Computed values

Task: estimate the DFT-PBEsol result for the (100) surface of Pd2Zn5 in P4/mbm (8.7 Å film).
Answer: surface energy per unit area 1.34 J/m²

Q: What does r2SCAN+SOC give for Cd replacing In (Cd_In) in D022 InPd3 (substituted fraction x = 1/8)?
A: The N(E) within ~0.4 eV of EF is 0.516 states/eV per atom.

Task: estimate the optB88-vdW result for Hg replacing Au (Hg_Au) in InAu2Ca in Fm-3m, no. 225 (substituted fraction x = 1/16) (remark: doubtful: it includes the strain energy of another functional's geometry).
Answer: ΔE_sub 0.47 eV

Q: What does MS-PBEl give for Pb replacing Sc (Pb_Sc) in Sc2SrO4 in Cmcm, no. 63 (substituted fraction x = 1/12) (remark: doubtful: it includes the strain energy of another functional's geometry)?
A: The ΔE_sub is 7.59 eV.

Task: estimate the HISS result for a (110)-oriented CuAgCa4N2 surface in Amm2, no. 38 (5.7 Å thick film).
Answer: theoretical energy gap 0.00 eV

Task: estimate the DFT-HSE06 result for Ir2PdSn4 in R-3m.
Answer: N(E) within ~0.4 eV of EF 0.344 states/eV per atom

Q: What does DFT-PBEsol give for a neutral Fe antisite on the Pt site (Fe_Pt) in PtCo2FeN in P4/mmm, no. 123 (30 atoms per supercell, pure elements as reference)?
A: The formation energy is 0.37 eV.

Q: What does MS0 give for a neutral missing Se atom (v_Se) (next to 3 In) in a sheet of InSe2 (24 atoms/cell) (remark: doubtful)?
A: The ionization potential is 6.12 eV.